Computed values

When an isolated pair of neutral Ti and Nb atoms (lowest electronic state found, spin-unrestricted) is calculated with scalar-relativistic LDA (remark: unlike r2SCAN's), the net number of unpaired spins (0.25 Å apart) is 1 and the net number of unpaired spins (1.6 Å apart) is 3.

We ran scalar-relativistic CCSD(T) on an isolated pair of neutral Mo and Pd atoms (lowest electronic state found, spin-unrestricted) (remark: unlike r2SCAN's) and found that its net number of unpaired spins (0.5 Å apart) is 4 and its net number of unpaired spins (1.6 Å apart) is 2.

We ran scalar-relativistic MP2 on a free pair of neutral hydrogen and scandium atoms (lowest electronic state found, unrestricted calculation) (remark: unlike r2SCAN's) and found that its net number of unpaired spins (0.05 Å apart) is 2, its net number of unpaired spins (0.07 Å apart) is 2, its net number of unpaired spins (0.1 Å apart) is 2, its net number of unpaired spins (0.125 Å apart) is 2, its net number of unpaired spins (0.2 Å apart) is 0.00 and its net number of unpaired spins (0.25 Å apart) is 0.00.

When a free pair of neutral magnesium and zirconium atoms (lowest electronic state found, unrestricted calculation) is calculated with scalar-relativistic MP2 (remark: unlike r2SCAN's), the net number of unpaired spins (1 Å apart) is 0.00, the net number of unpaired spins (1.4 Å apart) is 0.00, the net number of unpaired spins (1.5 Å apart) is 0.00 and the net number of unpaired spins (1.8 Å apart) is 0.00.